Compound & Method & d$_{min}$ (film–substrate) [Å] & Dipole potential step across the interface [eV] \\
\hline
P-6m2 NbN(10-10) on Pn-3m Cu2O(110) & r2SCAN+rVV10 & 1.87 & 1.01 \\
PtSb(10-11) [P6$_3$/mmc]/SnO$_2$(110) [P4$_2$/mnm], lattice match 2 & r2SCAN+rVV10 & 2.07 & -1.42 \\
HfN(100) [Fm-3m]/GaSb(110) [F-43m] & r2SCAN+rVV10 & 2.86 & -2.53 \\
LaPd$_3$(110) [Pm-3m]/LiOH(001) [P4/nmm] & r2SCAN+rVV10 & 2.17 & 1.84 \\
Fm-3m Ag(111) on I41/a CaWO4(101) & r2SCAN+rVV10 & 2.44 & 0.926 \\
Bi$_3$Se$_4$(0001) [R-3m]/BN(110) [F-43m] & r2SCAN+rVV10 & 3.23 & 0.0456 \\
LaTe(100) [Fm-3m]/Pb$_2$OClF(010) [Cmme] & r2SCAN+rVV10 & 2.88 & -0.689 \\
Ag(110) [Fm-3m]/ScAlO$_3$(100) [Pnma] & r2SCAN+rVV10 & 2.26 & 0.156 \\